Within DFT-r2SCAN, ScRh2P2 (I4/mmm) is found to have a PDOS(E_F) of scandium 3d orbitals per eV per atom of Sc of 0.42, a PDOS(E_F) of rhodium 4d orbitals per eV per atom of Rh of 0.58 and a PDOS(E_F) of phosphorus 3p orbitals per eV per atom of P of 0.17.
Ba2Y(BO3)2Cl (P21/m) was studied in DFT-r2SCAN, where its Ba 5p orbital occupancy per atom equals 5.9, its mean energy of the filled barium 5p states measured from the valence band edge equals -10.82 eV, its Y 4d orbital occupancy per atom equals 1.2, its mean energy of the filled yttrium 4d states measured from the valence band edge equals -3.23 eV, its B 2p orbital occupancy per atom equals 1.1 and its mean energy of the filled boron 2p states measured from the valence band edge equals -4.04 eV.
Within DFT-HSE06, C10H10Cl2N2O4 (P2_1/c) is found to have a calculated band gap E_g of 4.2 eV.
Within r2SCAN+rVV10, AgInHfTe3 (P2_1/m) is found to have an electron effective mass along b of 0.39 mₑ, an electron effective mass in a direction tilted 4 degrees from the perpendicular to the ab plane of 1.2 mₑ and a m_e* (4° from [100]) of 1.7 mₑ.